Simulation summary

With a mean-field microkinetic model on rev-vdW-DF2 (worse than guessing on published processes), we obtain for thermal ALD of CoSi on Co/Si-terminated CoSi(100) from Co(iPr-amd)2, then Si<sub>2</sub>H<sub>6</sub> (doses: 10 Pa for 2 s then 100 Pa for 10 s, with 5 s purges, iPr-amd: N,N'-diisopropylacetamidinate) (remark: this model missed its lab check; growth from the precursor alone may be false; the precursor already loosens a ligand as it lands; the model has no sink for the precursor's carbon, so any that stays limits growth; unlimited, CVD-like growth from an endless supply of gas, off the film's composition, with solid C favoured) a net Co growth per cycle (400 °C) of 0.67 atoms/nm² and a net Si growth per cycle (400 °C) of 1.4 atoms/nm².

Calculations on CoSi<sub>2</sub>-on-CoSi<sub>2</sub>(110) thermal ALD (Co/Si-terminated starting surface, Co<sub>2</sub>(CO)<sub>8</sub> pulse, then Si<sub>2</sub>Cl<sub>6</sub> pulse, then H<sub>2</sub> pulse) (doses: 10 Pa for 2 s then 100 Pa for 10 s then 100 Pa for 10 s, with 5 s purges) with a mean-field microkinetic model on r²SCAN+rVV10//rev-vdW-DF2 (worse than guessing on published processes) (remark: this model missed its lab check; growth from the precursor alone may be false; the model has no sink for the precursor's carbon, so any that stays limits growth; no growth of CoSi2; that may be false, as this functional puts deposition too far uphill) yield a net Co growth per cycle (100 °C) of 0.00 atoms/nm² and a net Si growth per cycle (100 °C) of 0.00 atoms/nm².

Calculations on the Co<sub>2</sub>(CO)<sub>8</sub>/N<sub>2</sub>O thermal ALD process for Co on Co(0001) (doses: 10 Pa for 2 s then 100 Pa for 10 s, with 5 s purges) with a mean-field microkinetic model on RPBE//rev-vdW-DF2 (worse than guessing on published processes) (remark: this model missed its lab check; the model has no sink for the precursor's carbon, so any that stays limits growth; unlimited, CVD-like growth from an endless supply of gas) yield a net Co growth per cycle (100 °C) of 2300 atoms/nm², a net Co growth per cycle (200 °C) of 110000 atoms/nm², a net Co growth per cycle (300 °C) of 170000 atoms/nm² and a net Co growth per cycle (400 °C) of 140000 atoms/nm².